Computed values

SnGe3C10 [R3m] was studied in PET-MAD-S 1.6 (machine-learned potential), where its formation enthalpy equals 0.83 eV per atom.
hexagonal AlRuTi4C2 [No. 187] was studied in SCAN (remark: doubtful: it includes the strain energy of another functional's geometry), where its formation enthalpy equals -0.74 eV per atom.